DFT results

OH-terminated m-HfO2(-111) (terminal OH: 2.3 nm⁻², bridging OH: 2.3 nm⁻²), surface Hf atom (bonded to 6 O, and to F of the adsorbate; 1.9 Å below the adsorbate-free surface's top heavy atom) beside intact adsorbed SF6, adsorbed at an areal density of 0.76/nm² by PBEsol ΔSCF on r²SCAN+rVV10 geometries (remark: its lab check passed, but had no case like this; its calibration, in a metal, may not carry over; less sure for a transition metal in a compound) → binding energy Eb of the hafnium 4f7/2 level with respect to the vacuum level of the surface without adsorbates (calibrated to one measured line) 20.90 eV